Formula & Space group & System & Theory & Lowest q = 0 optical phonon frequency ν_opt (minus sign if imaginary) [cm^-1] \\
\hline
hexagonal close-packed Mg & - & biaxial ε∥ = +1.5%, (10-10) plane & DFT-PBE & 129.7 \\
Ga4Al3As7 & R3m & R3m atomic arrangement with 14% mixed pairs & PET-MAD-S 1.6+D3(BJ) (machine-learned potential) & 36.05 \\
ordered ZnS0.5Te0.5 & R3m & +2.25% [0001] uniaxial strain & vdW-DF-cx & 46.65 \\
CdSO3 & P21/m & fixed PbSO3 cell & DFT-PBEsol & -70.14 \\